r²SCAN run on Cd3S2Te [Fdd2, orthorhombic] finished: a-axis length = 8.629 Å, b lattice parameter = 25.89 Å, unit-cell edge length c = 12.17 Å
r²SCAN run on K2CuSb [Cmcm], Cs substituting for K, 1 in 16 finished: a-axis length = 10.63 Å, b lattice parameter = 7.935 Å, unit-cell edge length c = 6.268 Å, average distance from the impurity site to the 15 nearest atoms = 3.908 Å, relative change in mean atomic volume = 1.566 %
r²SCAN run on TiB [Pnma], Pb substituting for Ti, 25% Pb finished: a-axis length = 6.535 Å, b lattice parameter = 3.107 Å, unit-cell edge length c = 4.795 Å, average distance from the impurity site to the 7 nearest atoms = 2.718 Å, relative change in mean atomic volume = 12.90 %
GGA-PBEsol run on scheelite-type WBaO4 finished: a-axis length = 5.606 Å, unit-cell edge length c = 12.55 Å; vs measured: a = 5.65, c = 12.725 Å (tetragonal)
GGA-PBEsol run on Ti3SiC [Cmcm], Mo substituting for Ti (14-fold site), 1 in 18 finished: a-axis length = 3.138 Å, b lattice parameter = 10.28 Å, unit-cell edge length c = 8.156 Å, average distance from the impurity site to the 2 nearest atoms = 2.114 Å, relative change in mean atomic volume = -0.498 %
r²SCAN run on AlRh9V2 [P4/mmm, tetragonal], Zn on the Al site, 1 of 4 replaced finished: a-axis length = 3.781 Å, unit-cell edge length c = 11.35 Å, average distance from the impurity site to the 12 nearest atoms = 2.710 Å, relative change in mean atomic volume = 0.014 %
r²SCAN run on Sr2CaAg6 [P6/mmm] finished: a-axis length = 8.224 Å, unit-cell edge length c = 3.943 Å, mass density = 6.202 g/cm^3, ⟨dNN⟩ = 2.941 Å, shortest interatomic distance d_min = 2.723 Å
r²SCAN run on Al4GaIr [Fddd, orthorhombic], Fe on the Ir site, 1 of 4 replaced finished: a-axis length = 8.410 Å, b lattice parameter = 8.423 Å, unit-cell edge length c = 11.68 Å, average distance from the impurity site to the 8 nearest atoms = 2.418 Å, relative change in mean atomic volume = -1.275 %
r²SCAN run on NbTi3C2N2 [Pm, monoclinic] finished: a-axis length = 6.121 Å, b lattice parameter = 4.322 Å, unit-cell edge length c = 6.851 Å
r²SCAN run on ordered GaAs0.5Sb0.5 [Pmn21, orthorhombic], Ge on the Ga site (site 3 of 4), 1 of 16 replaced finished: a-axis length = 4.184 Å, b lattice parameter = 16.78 Å, unit-cell edge length c = 5.912 Å, average distance from the impurity site to the 4 nearest atoms = 2.592 Å, relative change in mean atomic volume = 1.062 %
r²SCAN run on AlInCu2Pt2Ti2 [P-4m2, tetragonal], Hf on the Ti site (14-fold site), 1 of 8 replaced finished: a-axis length = 4.362 Å, unit-cell edge length c = 6.389 Å, average distance from the impurity site to the 14 nearest atoms = 2.959 Å, relative change in mean atomic volume = 0.984 %
r²SCAN run on corundum-type In2O3, P on the In site, 1 of 16 replaced finished: a-axis length = 5.478 Å, unit-cell edge length c = 14.76 Å, average distance from the impurity site to the 6 nearest atoms = 2.273 Å, relative change in mean atomic volume = 0.283 %
r²SCAN run on BeTe [P42/mnm, tetragonal], Bi on the Te site, 1 of 16 replaced finished: a-axis length = 6.872 Å, unit-cell edge length c = 4.033 Å, average distance from the impurity site to the 4 nearest atoms = 2.505 Å, relative change in mean atomic volume = 0.201 %
r²SCAN run on Ir4ZrMg3 [P4/mmm, tetragonal], Ru on the Ir site, 1 of 16 replaced finished: a-axis length = 4.439 Å, unit-cell edge length c = 6.281 Å, average distance from the impurity site to the 8 nearest atoms = 2.712 Å, relative change in mean atomic volume = 0.016 %
GGA-PBEsol run on Sn2Ge4SeTe5 [P1, triclinic] finished: a-axis length = 4.219 Å, b lattice parameter = 7.510 Å, unit-cell edge length c = 11.11 Å
r2SCAN+rVV10 run on WMoSe2Te2 [P-3m1], Sb substituting for W, 1 in 6 finished: a-axis length = 3.478 Å, unit-cell edge length c = 27.12 Å, average distance from the impurity site to the 6 nearest atoms = 2.765 Å, relative change in mean atomic volume = 2.773 %
HSE06 run on β-TiAl2O5 [Cmcm, orthorhombic], Cr on the Al site, doped with 25% chromium finished: a-axis length = 3.669 Å, b lattice parameter = 9.364 Å, unit-cell edge length c = 9.596 Å, average distance from the impurity site to the 6 nearest atoms = 1.962 Å, relative change in mean atomic volume = 2.015 %
r²SCAN run on Zr2PdNiGe4 [Pm] finished: a-axis length = 5.517 Å, b lattice parameter = 3.991 Å, unit-cell edge length c = 6.188 Å
r²SCAN run on NbZr3C4 [Cmmm, orthorhombic], Mn on the Zr site (site 1 of 2), 1 of 12 replaced finished: a-axis length = 6.557 Å, b lattice parameter = 9.261 Å, unit-cell edge length c = 3.270 Å, average distance from the impurity site to the 6 nearest atoms = 2.323 Å, relative change in mean atomic volume = -1.113 %
GGA-PBEsol run on hexagonal La2O3 finished: a-axis length = 3.906 Å, unit-cell edge length c = 6.040 Å; vs measured: a = 3.938 Å
r²SCAN run on Si4CGe3 [P3m1, trigonal], Sn on the C site, 1 of 4 replaced finished: a-axis length = 3.819 Å, unit-cell edge length c = 12.46 Å, mean nearest-neighbor distance dNN of the dopant site = 2.506 Å, relative change in mean atomic volume = 6.367 %
r²SCAN run on Mg14ZrAl [Amm2], Au substituting for Mg (site 5 of 7), 1 in 28 finished: a-axis length = 10.07 Å, b lattice parameter = 6.163 Å, unit-cell edge length c = 11.05 Å, average distance from the impurity site to the 12 nearest atoms = 3.066 Å, relative change in mean atomic volume = -2.245 %
r²SCAN run on Ga2Te5 [I4/m, tetragonal], Cr on the Ga site, 1 of 8 replaced finished: a-axis length = 8.112 Å, unit-cell edge length c = 6.995 Å, average distance from the impurity site to the 4 nearest atoms = 2.670 Å, relative change in mean atomic volume = 0.131 %
r²SCAN run on Ni12Ca2P7 [P-6, hexagonal], S on the P site (9-fold site), 1 of 14 replaced finished: a-axis length = 9.012 Å, unit-cell edge length c = 3.668 Å, average distance from the impurity site to the 9 nearest atoms = 2.514 Å, relative change in mean atomic volume = 0.462 %